Computed values

When InGa2AlSb4 (space group R3m) (-1% biaxial strain in the (11-20) plane) is calculated with GGA-PBE, the unit-cell edge length a is 4.449 angstrom, the cell parameter along the c axis is 43.40 angstrom, the theoretical density is 5.102 g/cm³, the average nearest-neighbor distance ⟨d$_{NN}$⟩ is 2.695 angstrom, the min. Al–1NN distance is 2.684 angstrom and the longest Al–neighbour distance in the first coordination sphere is 2.718 angstrom.

We ran r²SCAN on barium monoferrite (Fe$_2$BaS$_4$) and found that its average volume per atom is 23 Å^3/atom.

We ran HSE06@PBE on perovskite KMgF3 (space group Pm-3m) (+3% biaxial strain in the (001) plane, other dimensions held) and found that its theoretical E$_g$ is 9.1 eV.

When SnHf$_3$C$_2$ (space group P$\bar{3}$m1, No. 164) is calculated with PET-OMat-S (machine-learned potential), the frequency of the lowest Γ-point optical mode (negative values denote imaginary frequencies) is -152.1 1/cm.